First-principles data

WC predicts that an ultrathin sheet of vanadium ditelluride has a highest spin magnetic moment among all atomic sites of 0.995 μ_B.

PBE+D3(BJ) predicts that an ultrathin sheet of MnBi2Te4 (bilayer, 180° twist, Te on top of Bi) has a highest spin magnetic moment among all atomic sites of 4.168 μ_B and a bilayer E_bind per unit area of 0.429 J/m2.

DFT (LDA) gives an ultrathin sheet of VTeSe (bilayer, 180° twist, Se above a hollow site) a highest spin magnetic moment among all atomic sites of 0.611 μ_B.